compound & symmetry & system & functional & remark & result \\
\hline
the gas-phase ligand exchange MoOCl4 + Al(C2H5)3 → MoO(C2H5)Cl3 + Al(C2H5)2Cl & - & - & ωB97M-V//ωB97X-D3(BJ) & not checked against measurements & enthalpy of the singlet transition state relative to the separated reactants at 298 K -40.0 kJ mol⁻¹ \\
disordered RuO₂ on Ru(0001) with an OH density of 3.8 nm⁻² (ruthenium native-oxide model) & - & reaction O-H* + TiCl4 → O-TiCl3* + HCl, A = 1.57 nm² per cell & rev-vdW-DF2//r2SCAN+rVV10 & not checked against measurements; its electronic state is in doubt; one patch of a glass that a learned potential made; other bonds change too & product desorption energy 0.32 eV \\
Si & Fd3̄m, #227 & titanium interstitial at the 30° Shockley partial, Burgers vector 1/6⟨112⟩, line along ⟨110⟩, glide plane (111), core structure: glide set, with its core atoms paired along the line, one defect per 15.4 Å of line & r2SCAN & - & nearest-neighbor distance of Ti at the dislocation core, charge state +1 2.5 angstrom; net atomic charge of Ti at the dislocation core from Löwdin population analysis, charge state +1 0.67 e; Hirshfeld magnetic moment of Ti at the dislocation core in charge state +1 1.63 μB; separation between the most favourable binding site and the centre of the dislocation core in charge state +1 1.0 angstrom; percentage excess in Voronoi volume, in the pristine core, at its preferred site in charge state +1 4.4 % \\
O_i point defect near the interface of a-HfO₂ on a-SiO₂ & - & 2.2 Å into the amorphous SiO2 from interface 2, bonded to 1 O + 1 Si at charge 0, bonded to 1 Hf + 1 Si at charge -2, Fermi level at the VBM of amorphous HfO2, against O2 molecules & HISS & one site in one model; includes a wider rearrangement of the stack; the defect moves or rebonds away from this site; not converged with the cell's size; not checked against measurements & defect formation energy in charge state -1 3.51 eV \\
monoclinic ZrO₂ & - & O vacancy defect, O site type: 3 × Zr at mean 2.09 Å, spin polarization 1 μB at q = +1 and 0 μB at q = 0, metastable minimum used for q = 0 & r2SCAN & this method missed its lab check & (+/0) CTL above the VBM 3.39 eV; (+/0) CTL below the CBM 0.76 eV \\
CH2CCH2 adsorbed on N-terminated ε-TaN(10-11) & - & - & detailed balance with unit sticking on r2SCAN+rVV10//rev-vdW-DF2 & the same calculation in rev-vdW-DF2 missed its lab check on binding energies & lg(k_des/s⁻¹) at T = 200 °C -22.4; lg(k_des/s⁻¹) at T = 300 °C -15.3; lg(k_des/s⁻¹) at T = 400 °C -10.4 \\
fourth transition state in the aqueous cleavage of the Si-O bond of SiF3-OSi(OSiH3)3 (a cluster model of SiO2) by HF with H3O⁺ & - & 3 further explicit waters, etchant at 1 mol/L, its parts already together, associative path; at this point: Si-O breaks & B3LYP-D4/C-PCM & - & Si–O distance to the leaving group 2.340 angstrom; magnitude of the unstable-mode frequency 35 cm^-1 \\
β-Si₃N₄ & - & C at the Si position, most favourable atomic arrangement for each defect charge & DD-r2SCAN & not checked against measurements & defect relaxation volume for q = 0 -11.1 Å3; rate of change of formation energy with (001) in-plane biaxial tensile strain at charge 0 289 meV/%; strain derivative of the defect formation energy for uniaxial stress along [100] (tensile strain positive), charge state 0, minimum over defect orientations 66 meV/%; strain derivative of the defect formation energy for uniaxial stress along [100] (tensile strain positive), charge state 0, maximum over defect orientations 96 meV/% \\
amorphous SiO₂ with 4.1 OH/nm² & - & tetrakis(tert-butoxo)hafnium adsorbed on a full inhibitor layer of (dimethylamino)trimethylsilane (bound by SiMe3(NMe2) + H* → SiC3H9* + C2H7N; 2.8 per nm²), less one molecule per cell,, A = 1.45 nm² per cell & transition-state theory on rev-vdW-DF2//r2SCAN+rVV10 & not checked against measurements; one patch of a glass that a learned potential made; the slab has a lower form; with estimated vibrations & log10 of the rate coefficient for molecular desorption in s⁻¹ at 150 °C 12.4 \\
AlN(101̄0), bare before modification, with each of 2.2 N per nm² replaced by 3 F & - & reaction N(surface) + 3 HF(g) → 3 F(surface) + NH3(g), surface area of 0.93 nm² per cell & r2SCAN+rVV10 & not checked against measurements & mean energy change of the reaction on going from zero to this coverage -6.65 eV; mean reaction energy between 1.1 nm⁻² and this coverage -6.23 eV \\
amorphous InGaZnO4 & - & In atom (neighbours O at 2.08, 2.09, 2.18, 2.21 and 2.23 Å; nearest metal Ga at 3.08 Å; 4.6 Å from the defect) at an O vacancy (charge +1; the missing O was bonded to 1 In, 1 Ga and 1 Zn; nearest metals Ga at 1.7 Å, Zn at 2.1 Å, In at 2.4 Å, Zn at 3.0 Å and Ga at 3.5 Å) & LAK on r2SCAN geometries & not checked against measurements; a learned potential made the glass; the isotropic part lacks core polarization; this form is never the stable one in HSE06 & isotropic hyperfine constant A_iso of ¹¹⁵In 39.2 MHz; ¹¹⁵In HFCC (smallest-magnitude principal component) 37.3 MHz; ¹¹⁵In hyperfine coupling tensor principal component (intermediate in magnitude) 37.5 MHz; principal value of A(¹¹⁵In) with the largest magnitude 42.8 MHz \\
*SiHI → *SiI + *H on Mo₃Si(110) (Si-terminated) & - & - & harmonic transition-state theory on rev-vdW-DF2 & this method missed its lab check on barriers & log10(kf/s⁻¹) at 200 °C 10.1; log10(kf/s⁻¹) at 300 °C 10.6; log10(kf/s⁻¹) at 400 °C 11.0 \\
monoclinic HfO₂ & P2₁/c, #14 & Ru at the Hf position, total spin moment of 3 μB in the +1 charge state and 2 μB in the 0 charge state & HISS & the host also self-traps holes; such values missed their lab check & vertical optical emission energy, defect to valence band, charge 0 before capture 1.16 eV; vertical optical ionization energy, hole to the valence band, initial charge state +1 2.93 eV \\
C₂H₄* → 2 CH₂* on Rh(211) & - & - & harmonic transition-state theory on rev-vdW-DF2 & this method missed its lab check on barriers & log10(kf/s⁻¹) at 200 °C 1.7; log10(kf/s⁻¹) at 300 °C 3.7; log10(kf/s⁻¹) at 400 °C 5.1; log₁₀(k_−1/s⁻¹), reverse step, per site with θ = 1 for each reacting adsorbate, T = 300 °C 5.1; log10 of the reaction probability per gas-surface collision at 300 °C 0.0 \\
monoclinic (P21/c) ZrO2 with Ti on 3.12% of the cation sites & - & stress-free, one quasi-random Zr31TiO64 cell & r2SCAN+rVV10 & not checked against measurements & polycrystalline bulk modulus in the Hill approximation 167 GPa; shear modulus (Voigt–Reuss–Hill average) 92 GPa \\
In-Ga-Zn oxide (amorphous, 1:2:1 metal atomic ratio) & - & O atom (neighbours Ga at 1.81 Å (which has 4 O), Ga at 1.92 Å (5 O), In at 2.19 Å (6 O); 1.67 Å from the defect) at an O vacancy (charge +2; the missing O was bonded to 3 Ga; nearest metals Ga at 2.0 Å, Ga at 2.1 Å, Ga at 2.2 Å, Zn at 2.7 Å and Zn at 3.1 Å), broadened by 1 eV, energy scale aligned to the experimental peak of ZnO & r2SCAN with a full core hole & not checked against measurements; a learned potential made the glass & O K-edge absorption cross section at the 1st of 3 peaks 1.39 Mb; oxygen K-edge photoabsorption cross section at peak 2 of 3 0.64 Mb; oxygen K-edge X-ray absorption cross section at peak 3 of 3 0.52 Mb \\